{"compound": "H-terminated Si(110) (one H per surface Si atom)", "system": "etch step (*Si)SiCl3 → *SiCl + SiCl2(g) (SiCl2 leaving; once the site has reacted with 2 HCl), periodic slab with a lateral area of 1.25 nm²", "method": "r2SCAN+rVV10", "remark": "other bonds change too", "Si-Cl distance at the transition state (a bond that the reaction forms) [Å]": 2.64, "Si-Cl distance at the transition state (a bond that the reaction breaks) [Å]": 2.17, "Si-Si distance at the transition state (a bond that the reaction breaks) [Å]": 2.56}
{"compound": "α-cristobalite SiO₂(101) with 4.9 OCH₃ per 100 Å²", "system": "etch step (*O)3Si(OCH3) + HCl(g) → (*O)2SiCl(OCH3) + *OH (HCl breaking the Si-O back bond), periodic slab with a lateral area of 1.63 nm²", "method": "r2SCAN+rVV10", "Si-Cl distance at the transition state (a bond that the reaction forms) [Å]": 2.22, "O-H distance at the transition state (a bond that the reaction forms) [Å]": 0.98, "Cl-H distance at the transition state (a bond that the reaction breaks) [Å]": 2.07, "Si-O distance at the transition state (a bond that the reaction breaks) [Å]": 2.04}